- surface reaction CHC(O)CHO(ads) + O(ads) → CHC(O)CO(ads) + OH(ads) on Cu(111): rev-vdW-DF2 (remark: not checked against measurements) reaction energy E_rxn, non-interacting separate adsorbates 0.02 eV
- C2H2* dissociation to CHC* and H* on the Ni/Si-terminated NiSi(111) surface with 13.0 preadsorbed Si atoms per nm², 1.16 nm² of surface per periodic cell: RPBE//rev-vdW-DF2 (remark: not checked against measurements) reaction energy E_rxn, non-interacting separate adsorbates 0.56 eV
- the reaction CH3C(CH3)N* + O* → CH3C(CH2)N* + OH* on Mo(111): r²SCAN+rVV10//rev-vdW-DF2 (remark: not checked against measurements) reaction energy E_rxn, non-interacting separate adsorbates 0.01 eV
- reaction Mo((CH3)3CN)2N* → Mo((CH3)3CN)2* + N* on Mo/N-terminated β-Mo2N(001): rev-vdW-DF2 (remark: this method puts whole depositions too far uphill; the program warned about an electronic state) reaction energy E_rxn, non-interacting separate adsorbates -0.68 eV
- Si(001)-(2×1), bare except at the reaction site, reaction H* + H* → H2(g) (recombinative desorption) at facing atoms of two dimer rows (Si-H and Ge-H), cell cross-section 2.36 nm² parallel to the surface: RPBE//r²SCAN+rVV10 (remark: not checked against measurements; a bare dimer is flat rather than buckled in some state; a state with two lone dangling bonds may have a lower, spin-polarized form; its electronic state is in doubt) reaction energy with products still adsorbed 1.62 eV
- the reaction Al(C2H5)2F* → Al(C2H5)2* + F* on Al/Co-terminated CoAl(110): optB88-vdW//rev-vdW-DF2 (remark: this method puts whole depositions too far uphill) reaction energy E_rxn, non-interacting separate adsorbates 0.65 eV
- reaction MoO2Br2* + Si* → MoO2Br* + SiBr* on Si-terminated tetragonal MoSi2(112) precovered with 12.1 O per nm², 1.24 nm² of surface per periodic cell: optB88-vdW//rev-vdW-DF2 (remark: this method puts whole depositions too far uphill; the surface itself rearranges; the layer rearranges into a higher form than its reference, and a lower one may exist; it may split as it lands; the layer has a lower arrangement that the search missed; may include a further rebuilding of the surface) reaction energy E_rxn, non-interacting separate adsorbates -0.43 eV
- the reaction CHCHO* → HCO* + CH* on Ru(10-11): optB88-vdW//rev-vdW-DF2 (remark: not checked against measurements) reaction energy E_rxn, non-interacting separate adsorbates -0.78 eV